Computed values

3C-SiC (#216), substitutional manganese on the carbon site by DD-RSH-CAM (remark: less sure for a partly filled d or f shell; this method missed its lab check) -> E(2+/+) - E_VBM 1.90 eV, E_CBM - E(2+/+) 0.54 eV
rhombohedral barium metatitanate, F at an interstitial site (F(i)) by HSE06 hybrid DFT (remark: a lower state may be missing; the host's gap is unsure; the guest may have taken a host atom's site; this method missed its lab check) -> E(2+/+) - E_VBM 0.88 eV, E_CBM - E(2+/+) 3.40 eV
h-boron nitride (#194), Co at an interstitial site (Co(i)) by DD-RSH-CAM (remark: a lower state may be missing; less sure for a partly filled d or f shell; this method missed its lab check) -> E(2+/+) - E_VBM 1.88 eV, E_CBM - E(2+/+) 4.85 eV, E(+/0) - E_VBM 5.84 eV, E_CBM - E(+/0) 0.89 eV, E(0/-) - E_VBM 6.42 eV, E_CBM - E(0/-) 0.31 eV
rutile (titanium(IV) oxide), vanadium-for-Ti substitution by DD-RSH-CAM (remark: a charge may not be stable; less sure for a partly filled d or f shell; this method missed its lab check) -> E(+/0) - E_VBM 1.46 eV, E_CBM - E(+/0) 2.62 eV, E(0/-) - E_VBM 2.09 eV, E_CBM - E(0/-) 1.99 eV, E(-/3-) - E_VBM 3.01 eV, E_CBM - E(-/3-) 1.07 eV
monoclinic HfO2 (P21/c), interstitial Mo, net spin 1 μB at charge +3 and 2 μB at charge +2, in a metastable form at charge +3 by r2SCAN meta-GGA (remark: this method missed its lab check) -> E(3+/2+) - E_VBM 1.87 eV, E_CBM - E(3+/2+) 2.72 eV
sulfur atom replacing selenium in a free-standing 1T-SnSe2 monolayer by HSE06 hybrid DFT (remark: the defect holds the carrier little better than the perfect sheet does; such values missed their lab check) -> E(2+/0) - E_VBM -0.08 eV, E_CBM - E(2+/0) 1.60 eV, (+2/0) charge transition level relative to the vacuum level -6.66 eV
zirconium(IV) oxide (#29), N-for-O substitution (N(O)), on the 4a site with 3 Zr + 1 O neighbours at a mean 2.23 Å by r2SCAN with HSE06 band edges (remark: the host's gap may be too narrow; this method missed its lab check) -> E(4+/3+) - E_VBM 1.01 eV, E_CBM - E(4+/3+) 4.49 eV, E(3+/2+) - E_VBM 1.52 eV, E_CBM - E(3+/2+) 3.98 eV, E(2+/0) - E_VBM 1.72 eV, E_CBM - E(2+/0) 3.78 eV
α-aluminum(III) oxide (#167), Se-for-O substitution (Se(O)), net spin 0 μB at charge +2 and 1 μB at charge +1 by r2SCAN meta-GGA (remark: one charge is never the lowest (negative U); this method missed its lab check) -> E(2+/+) - E_VBM 1.38 eV, E_CBM - E(2+/+) 5.77 eV
tellurium atom replacing sulfur in a free-standing 1T-ZrS2 monolayer by r2SCAN+rVV10+SOC (remark: such values missed their lab check) -> E(2+/0) - E_VBM -0.03 eV, E_CBM - E(2+/0) 1.52 eV, (+2/0) charge transition level relative to the vacuum level -6.78 eV
zircon-type hafnium(IV) silicate, Mo at an interstitial site (Mo(i)) by r2SCAN with HSE06 band edges (remark: a lower state may be missing; less sure for a partly filled d or f shell; an unsure finite-size correction; the host's gap may be too narrow) -> E(6+/5+) - E_VBM 0.82 eV, E_CBM - E(6+/5+) 6.42 eV, E(5+/3+) - E_VBM 2.06 eV, E_CBM - E(5+/3+) 5.19 eV, E(3+/2+) - E_VBM 2.96 eV, E_CBM - E(3+/2+) 4.28 eV
alpha-germanium(II) telluride, Re-for-Ge substitution (Re(Ge)) by G0W0@r2SCAN + r2SCAN+rVV10 relaxation energies (remark: spin-orbit coupling matters here, and is left out; less sure for a partly filled d or f shell; a charge may not be stable; not converged with the cell's size; not checked against measurements) -> E(0/-) - E_VBM 0.51 eV
palladium atom replacing selenium in a free-standing 2H-MoSe2 monolayer by HSE06 hybrid DFT (remark: such values missed their lab check) -> E(0/-) - E_VBM 1.79 eV, E_CBM - E(0/-) 0.19 eV, (0/-1) charge transition level relative to the vacuum level -3.94 eV
Ge on Sn's site in free-standing monolayer SnSe (puckered) by r2SCAN+rVV10+SOC (remark: an unsure charge correction; such values missed their lab check) -> E(2+/0) - E_VBM -0.45 eV, E_CBM - E(2+/0) 1.75 eV, (+2/0) charge transition level relative to the vacuum level -5.09 eV
diamond (carbon), Li at a substitutional site (Li(C)) by G0W0@r2SCAN + r2SCAN relaxation energies (remark: an unsure finite-size correction; the host's gap may be too narrow; not converged with the cell's size; not checked against measurements) -> E(2-/3-) - E_VBM 4.73 eV
alpha-germanium, Pt at a substitutional site (Pt(Ge)) by HSE06 hybrid DFT (remark: an unsure finite-size correction; spin-orbit coupling matters here, and is left out; less sure for a partly filled d or f shell; this method missed its lab check) -> E(0/-) - E_VBM 0.50 eV, E_CBM - E(0/-) 0.26 eV [expt.: Ge (Fd-3m): defect level above the valence band = 0.25 eV (for Pt, acceptor), defect level below the conduction band = 0.2 eV (for Pt, acceptor, substitutional, upper level, Hall effect)]
substitutional vanadium at the Zr site in free-standing monolayer 1T-ZrSe2 by HSE06 hybrid DFT (remark: a shallow level, mostly set by the cell's size; depends on the cell's size; such values missed their lab check) -> E(0/-) - E_VBM 0.18 eV, E_CBM - E(0/-) 1.02 eV, (0/-1) charge transition level relative to the vacuum level -6.00 eV
beta-Ga2O3 (C2/m), C on Ga's site, on the 4i site with 4 O neighbours at a mean 1.85 Å by HSE06 + a hydrogenic model with r2SCAN's band mass (remark: the host's gap may be too narrow; this method missed its lab check) -> E(+/0) - E_VBM 4.19 eV, E_CBM - E(+/0) 0.03 eV
hexagonal germanium(IV) oxide, Y-for-Ge substitution (Y(Ge)) by r2SCAN with HSE06 band edges (remark: not converged with the cell's size; less sure for a partly filled d or f shell; the host's gap may be too narrow; the carriers probably lie mostly on the host's atoms; this method missed its lab check) -> E(3+/+) - E_VBM 1.42 eV, E_CBM - E(3+/+) 4.07 eV
alpha-quartz silicon(IV) oxide, P-for-O substitution (P(O)), in its lowest form at each charge by DD-r2SCAN (remark: the spin is unsure; not checked against measurements) -> E(+/0) - E_VBM 3.99 eV, linear pressure coefficient of ε(+1/0) − E_VBM 30 meV/GPa, pressure dependence of the (+1/0) level depth below E_C, d(E_C − E_T)/dP 99 meV/GPa
substitutional Cl on the O site in freestanding SnO monolayer by rev-vdW-DF2 (remark: the same atoms are lower as another defect; an unsure charge correction; such values missed their lab check) -> E(-/2-) - E_VBM 3.33 eV, E_CBM - E(-/2-) -0.28 eV, (-1/-2) charge transition level relative to the vacuum level -2.26 eV
H interstitial within a freestanding 2H-MoS2 monolayer by r2SCAN+rVV10+SOC (remark: depends on the cell's size; the same atoms are lower as another defect; such values missed their lab check) -> E(0/-) - E_VBM 1.97 eV, E_CBM - E(0/-) -0.24 eV, (0/-1) charge transition level relative to the vacuum level -4.15 eV
cubic scandium sesquioxide (#206), As-for-O substitution (As(O)) by HSE06 hybrid DFT (remark: an unsure finite-size correction; a charge may not be stable; the host's gap may be too narrow; not checked against measurements) -> E(5+/4+) - E_VBM 1.86 eV, E_CBM - E(5+/4+) 3.85 eV
intralayer W interstitial in freestanding monolayer 2H-WSe2 under 4% biaxial tensile strain by r2SCAN+rVV10+SOC (remark: such values missed their lab check) -> E(+/0) - E_VBM 0.14 eV, E_CBM - E(+/0) 0.83 eV, (+1/0) charge transition level relative to the vacuum level -5.12 eV
hafnium zirconate (#2), Ta-for-Hf substitution (Ta(Hf)), an ordered alloy by HSE06 hybrid DFT (remark: spin-orbit coupling matters here, and is left out; less sure for a partly filled d or f shell; the host's gap may be too narrow; this method missed its lab check) -> E(+/0) - E_VBM 4.60 eV, E_CBM - E(+/0) 0.85 eV, E(0/-) - E_VBM 5.08 eV, E_CBM - E(0/-) 0.37 eV
Cu interstitial in a-Zr2Al2O7, mean over cells' lowest sites by DD-PBE0 on r2SCAN geometries (remark: not checked against measurements; a learned potential made the glass; charge or spin leaves the guest in some cells) -> E(+/-) - E_VBM 4.63 eV
a vacancy of S beside a vacancy of S across the layer in free-standing monolayer GeS (puckered) by r2SCAN+rVV10+SOC (remark: an unsure charge correction; such values missed their lab check) -> E(2+/+) - E_VBM -0.74 eV, E_CBM - E(2+/+) 2.69 eV, (+2/+1) charge transition level relative to the vacuum level -6.07 eV, E(-/2-) - E_VBM 2.05 eV, E_CBM - E(-/2-) -0.09 eV, (-1/-2) charge transition level relative to the vacuum level -3.29 eV
monoclinic diarsenic triselenide, Mo at an interstitial site (Mo(i)) by r2SCAN+rVV10 with HSE06 band edges (remark: a lower state may be missing; less sure for a partly filled d or f shell; a charge may not be stable) -> E(3+/2+) - E_VBM 0.60 eV, E_CBM - E(3+/2+) 1.40 eV, E(2+/+) - E_VBM 0.60 eV, E_CBM - E(2+/+) 1.39 eV
diamond cubic elemental silicon (#227), Au at a substitutional site adjacent to H at an interstitial site (Au(Si)–H(i)), net spin 1 μB at charge -1 and 0 μB at charge -2 by HSE06 hybrid DFT -> E(-/2-) - E_VBM 1.01 eV, E_CBM - E(-/2-) 0.13 eV
Ir dissolved interstitially in amorphous silicon nitride SiN:H with 20% H, mean over cells' lowest sites by PBEsol on r2SCAN geometries (remark: not checked against measurements; the glass is a bond-switching model; inside a band) -> E(3+/+) - E_VBM -0.12 eV
beta-Si3N4 (P63/m), Si on N's site next to a vacancy of N, on the N site with 3 Si neighbours at a mean 1.74 Å and the N site with 3 Si neighbours at a mean 1.74 Å, net spin 0 μB at charge 0 and 1 μB at charge -1, in a metastable form at charge 0 by HISS (remark: one charge is never the lowest (negative U); this method missed its lab check) -> E(0/-) - E_VBM 3.45 eV, E_CBM - E(0/-) 3.18 eV
oxygen interstitial (O_i) in amorphous In-Ga oxide with In:Ga = 3:1, at a site where it rests at charge 0 as a peroxide ion, with O bonded to In at 2.09 Å, In at 2.23 Å, and O bonded to In at 2.20 Å, In at 2.22 Å by HSE06 hybrid DFT (remark: a learned potential made the glass; not checked against measurements, and a related check on crystals missed; one site in one model) -> E(0/2-) - E_VBM 1.72 eV
InAl7N8 (Cm), Ge on In's site, an ordered alloy by HSE06 + a hydrogenic model with r2SCAN's band mass (remark: the host's gap may be too narrow; this method missed its lab check) -> E(+/0) - E_VBM 4.50 eV, E_CBM - E(+/0) 0.05 eV